Simulation summary

Crystal & Space group & Case & Theory & E$_{vac}$ − E$_{VBM}$ [eV] \\
\hline
Ca$_2$Ti$_2$SnO$_8$ & C2/m & (110) face, 5.3 Å slab & vdW-DF2 & 7.4 \\
SrScCuTe3 & P21/m & (010) surface, 8.4 Å film & hybrid DFT (HSE06) & 5.3 \\
BaZnP & - & (010)-oriented film, thickness ≈ 12 Å, indices referred to the ordered cell & DFT (PBEsol) & 3.0 \\
MgY$_2$F$_8$ & C2/m & (010) face, 10.5 Å slab & mBEEF & 9.0 \\
Ba$_3$In$_2$Ge$_4$ & C2/m & (110) face, 8.4 Å slab & PBEsol+D3 & 2.8 \\
Pb$_5$S$_3$SeTe & Imm2 & (100) face, 4.3 Å slab & DFT (PBEsol) & 4.3 \\
Cs$_2$TlRuF$_6$ & Fm$\bar{3}$m & (110) face, 6.5 Å slab & DFT (r2SCAN) & 3.8 \\
ordered PbS$_{0.5}$Se$_{0.5}$ & I4$_1$/amd & (110) face, 10.6 Å slab & HISS+SOC & 4.9 \\